formula & symmetry & functional & average DOS within approximately ±0.4 eV of the Fermi level [states/eV per atom] & spin polarization P close to the Fermi level [%] & maximum spin magnetic moment on a single atom [Bohr magnetons] \\
\hline
CoPt12Li3 & P4/mmm & PBEsol & 0.781 & -19.08 & 1.947 \\